DFT results

a (11-20)-oriented Co2Cu surface (P-3m1, no. 164) (6.2 Å film) was studied in GGA-PBEsol, where its mean distance to the nearest neighbour equals 2.355 Å, its distance between the film's outermost nuclei equals 4.905 Å and its shortest distance between two atoms equals 2.312 Å.

Within GGA-PBE, a (110)-oriented slab of InP (indium phosphide) (about 8 Å thick, with As for the outermost P) is found to have a mean distance to the nearest neighbour of 2.573 Å, a height between the outermost atoms of 7.095 Å and a distance from a replaced site to the nearest atom of the rest of the film of 2.622 Å.

The (010) surface of TaWMo (Amm2) (6.8 Å film) was studied in r²SCAN, where its mean distance to the nearest neighbour equals 2.725 Å, its distance between the film's outermost nuclei equals 4.478 Å and its shortest distance between two atoms equals 2.689 Å.

a (100)-oriented ordered Ge0.5Si0.5O2 surface (P-421m, no. 113) (6.5 Å film) was studied in GGA-PBE, where its mean distance to the nearest neighbour equals 1.771 Å, its distance between the film's outermost nuclei equals 6.246 Å and its shortest distance between two atoms equals 1.712 Å.

A (010)-oriented slab of ordered Ta0.5Nb0.5 (about 14 Å thick ({110} on the underlying cubic axes), with V for the outermost Nb) was studied in GGA-PBEsol, where its mean distance to the nearest neighbour equals 2.713 Å, its height between the outermost atoms equals 11.37 Å and its distance from a replaced site to the nearest atom of the rest of the film equals 2.578 Å.

Within GGA-PBE, a (010)-oriented SnSi2CGe2 surface (Cm, no. 8) (3.7 Å film) is found to have a mean distance to the nearest neighbour of 2.070 Å, a distance between the film's outermost nuclei of 3.132 Å and a shortest distance between two atoms of 1.795 Å.

a (100)-oriented CaBe2Ge2 surface (P4/nmm, no. 129) (3.9 Å film) was studied in LDA, where its mean distance to the nearest neighbour equals 2.353 Å, its distance between the film's outermost nuclei equals 2.269 Å and its shortest distance between two atoms equals 2.187 Å.

a (001)-oriented ordered Hf0.5Ti0.5O2 surface (C2/m, no. 12) (6.5 Å film) was studied in GGA-PBE, where its mean distance to the nearest neighbour equals 1.882 Å, its distance between the film's outermost nuclei equals 6.544 Å and its shortest distance between two atoms equals 1.616 Å.

The (110) facet of ZnO (zinc oxide) (F-43m, no. 216) (8.2 Å film) was studied in GGA-PBE, where its mean distance to the nearest neighbour equals 1.947 Å, its distance between the film's outermost nuclei equals 6.554 Å and its shortest distance between two atoms equals 1.878 Å.

Within GGA-PBEsol, a (110)-oriented L10 PdNi surface (P4/mmm, no. 123) (9.4 Å film) is found to have a mean distance to the nearest neighbour of 2.540 Å, a distance between the film's outermost nuclei of 7.613 Å and a shortest distance between two atoms of 2.488 Å.

a (010)-oriented PdPt5Ge3 surface (Amm2, no. 38) (17.3 Å film) was studied in GGA-PBEsol, where its mean distance to the nearest neighbour equals 2.484 Å, its distance between the film's outermost nuclei equals 15.63 Å and its shortest distance between two atoms equals 2.382 Å.

The (100) surface of VW (Cmmm) (6.2 Å film) was studied in GGA-PBE, where its mean distance to the nearest neighbour equals 2.531 Å, its distance between the film's outermost nuclei equals 4.361 Å and its shortest distance between two atoms equals 2.521 Å.

a (10-10)-oriented anti-CdI2-type tantalum hemicarbide surface (13.4 Å film) was studied in r²SCAN, where its mean distance to the nearest neighbour equals 2.162 Å, its distance between the film's outermost nuclei equals 12.14 Å and its shortest distance between two atoms equals 2.099 Å.

a (110)-oriented HfZrCN surface (P4/mmm, no. 123) (9.2 Å film) was studied in GGA-PBE, where its mean distance to the nearest neighbour equals 2.222 Å, its distance between the film's outermost nuclei equals 7.087 Å and its shortest distance between two atoms equals 2.125 Å.

a (100)-oriented MnP-type tungsten phosphide surface (5.7 Å film) was studied in GGA-PBEsol, where its mean distance to the nearest neighbour equals 2.424 Å, its distance between the film's outermost nuclei equals 4.580 Å and its shortest distance between two atoms equals 2.371 Å.

a (11-20)-oriented PtCdAl4 surface (R-3m, no. 166) (6.4 Å film) was studied in GGA-PBEsol, where its mean distance to the nearest neighbour equals 2.558 Å, its distance between the film's outermost nuclei equals 4.822 Å and its shortest distance between two atoms equals 2.488 Å.

a (110)-oriented fcc indium surface (9.8 Å film) was studied in LDA, where its mean distance to the nearest neighbour equals 3.137 Å, its distance between the film's outermost nuclei equals 7.721 Å and its shortest distance between two atoms equals 3.133 Å.

a (001)-oriented scheelite-type silver perrhenate surface (8.5 Å film) was studied in r²SCAN, where its mean distance to the nearest neighbour equals 1.874 Å, its distance between the film's outermost nuclei equals 7.827 Å and its shortest distance between two atoms equals 1.733 Å.

Within GGA-PBEsol, a (100)-oriented ZrGeSb surface (P4/nmm, no. 129) (3.8 Å film) is found to have a mean distance to the nearest neighbour of 2.733 Å, a distance between the film's outermost nuclei of 2.072 Å and a shortest distance between two atoms of 2.616 Å.

a (11-20)-oriented PbSiGe2 surface (R3m, no. 160) (8.3 Å film) was studied in GGA-PBEsol, where its mean distance to the nearest neighbour equals 2.489 Å, its distance between the film's outermost nuclei equals 7.570 Å and its shortest distance between two atoms equals 2.406 Å.

Within GGA-PBEsol, the (010) surface of BaSr (Cmmm) (16.8 Å film) is found to have a mean distance to the nearest neighbour of 4.092 Å, a distance between the film's outermost nuclei of 13.51 Å and a shortest distance between two atoms of 4.029 Å.

a (11-20)-oriented ZnPbNP surface (P3m1, no. 156) (5.7 Å film) was studied in GGA-PBEsol, where its mean distance to the nearest neighbour equals 2.102 Å, its distance between the film's outermost nuclei equals 4.460 Å and its shortest distance between two atoms equals 1.932 Å.

The (001) facet of Ba2SnO4 (barium orthostannate) (I4/mmm, no. 139) (20.2 Å film) was studied in GGA-PBE, where its mean distance to the nearest neighbour equals 2.278 Å, its distance between the film's outermost nuclei equals 17.60 Å and its shortest distance between two atoms equals 2.067 Å.

Within GGA-PBEsol, a (110)-oriented fluorite-type Al2Cu surface (4.1 Å film) is found to have a mean distance to the nearest neighbour of 2.464 Å, a distance between the film's outermost nuclei of 2.094 Å and a shortest distance between two atoms of 2.464 Å.